First-principles data

With r2SCAN, we obtain for Sc$_3$AgZn$_2$ in P4/mmm, No. 123 a reflectivity (450 nm) of 45 %, a reflectivity (550 nm) of 45 %, a reflectivity (633 nm) of 49 % and a reflectivity (650 nm) of 49 %.
With r2SCAN, we obtain for Fe$_4$CoGa$_2$ in R$\bar{3}$m, No. 166 a K$_0$ of 147 GPa.
With r2SCAN, we obtain for MnNi$_6$Rh in P4/mmm, No. 123 a magnetization M of 1.18 Bohr magnetons per atom.
With r2SCAN, we obtain for Ca2NiCuGa in Imm2 a reflectivity (450 nm) of 56 %, a reflectivity (550 nm) of 60 %, a reflectivity (633 nm) of 58 % and a reflectivity (650 nm) of 58 %.
Calculations on orthorhombic LuFeO3 in Pnma with r2SCAN+U shifted to the HSE06 gap yield a direct absorption edge (α = 1 μm⁻¹) of 3.72 eV, a calculated optical absorption onset relative to E$_g$ of 0.02 eV, a direct absorption edge (α = 10 μm⁻¹) of 3.91 eV, an α$_{dir}$(589 nm) of 0.00 per μm and a theoretical maximum power conversion efficiency of a 0.5 μm thick solar cell from direct absorption of 0.5 %.
With HSE06, we obtain for C18F16 in P-1 a calculated electronic band gap of 3.53 eV.
With r2SCAN, we obtain for Ta$_4$NbMo$_3$ in Pmmm, No. 47 a shear modulus of 56.5 GPa, a Young's modulus of 156 GPa, a Poisson coefficient of 0.38, a crystallographic density D$_x$ of 13.5 g/cc, a modulus of hydrostatic compression of 224 GPa and a universal anisotropy index (5G_V/G$_R$ + K$_V$/K$_R$ − 6) of 0.57.
With r2SCAN, we obtain for LaZn$_{13}$ in Fm$\bar{3}$c, No. 226 (remark: metallic, and in good metals electrons carry most of the heat) a Pugh ratio (K/G) of 1.90, a longitudinal elastic wave velocity (v$_l$) of 4.61 km/s, a S-wave velocity V$_S$ of 2.56 km/s, a mean sound speed of 2.85 km/s, a Θ$_D$ of 340 K and a minimum lattice thermal conductivity κ$_{min}$ of 0.87 W/m-K.